Calculated properties

compound	symmetry	method	bulk modulus B0 [GPa]
intermetallic Cs2RbGa9	I-4m2	PET-OMat-S (machine-learned potential)	29